Calculated properties

tetragonal HfSrO3; LDA (remark: doubtful: it includes the strain energy of another functional's geometry); energy relative to the Cmcm structure 1.63 meV/atom
rock-salt AgCl (space group Fm-3m); PW91 (remark: doubtful: it includes the strain energy of another functional's geometry); energy relative to the Cmcm structure -35.60 meV/atom
NaOH (space group P4/nmm); PBE; energy relative to the Cmcm structure 4.97 meV/atom
α-quartz SiO2; LDA; energy relative to the Cmcm structure -22.39 meV/atom
B1 PbSe, R3m starting geometry; r²SCAN+rVV10+SOC; energy relative to the Cmcm structure -25.17 meV/atom
Ti2MgO5 (space group Pmmn); r²SCAN+rVV10 (remark: doubtful: it includes the strain energy of another functional's geometry); energy relative to the Cmcm structure 186.9 meV/atom
α-MoO3 (space group Pnma); LDA; energy relative to the Cmcm structure -9.40 meV/atom
cubic RuSrO3; SevenNet-0 (machine-learned potential) (remark: not the ground state); energy relative to the Cmcm structure -0.71 meV/atom
rock salt SnTe; PBE (remark: doubtful: it includes the strain energy of another functional's geometry); energy relative to the Cmcm structure -39.98 meV/atom
TlI (space group P6_3/mmc); r²SCAN+rVV10; energy relative to the Cmcm structure 124.7 meV/atom
YSi (space group Pm-3m); SevenNet-0 (machine-learned potential); energy relative to the Cmcm structure 256.5 meV/atom
cubic TiCaO3, relaxed from Pm-3m; SevenNet-l3i5 (machine-learned potential); energy relative to the Cmcm structure 51.94 meV/atom
NaCuO2 (space group Cmc21); PBEsol; energy relative to the Cmcm structure 53.61 meV/atom
WBaO4 (space group I4_1/amd); PBEsol; energy relative to the Cmcm structure -27.22 meV/atom
cubic SrZrO3 (space group Pm-3m); vdW-DF; energy relative to the Cmcm structure 32.77 meV/atom
PbSrO3 (space group Imma); vdW-DF-cx (remark: doubtful: it includes the strain energy of another functional's geometry); energy relative to the Cmcm structure 20.13 meV/atom
ferroelectric TaLiO3; TPSS (remark: doubtful: it includes the strain energy of another functional's geometry); energy relative to the Cmcm structure -177.2 meV/atom